Computed values

Crystal	System	Theory	Remark	Result
W-site P in amorphous W2C	mean over sites	PBEsol on r2SCAN geometries	not checked against measurements; a learned potential made the glass; some hops end in hardly any well; only 2 sites gave a value; sites were chosen for an easy hop of the host's atom	barrier to jump into a neighbouring W vacancy 0.81 eV; vacancy-hop activation energy relative to W self-diffusion (migration barrier difference minus binding energy) 0.94 eV
W-site B in amorphous Ru46W28N26	mean over sites	r2SCAN	not checked against measurements; a learned potential made the glass; only 1 site gave a value; sites were chosen for an easy hop of the host's atom	barrier to jump into a neighbouring W vacancy 2.07 eV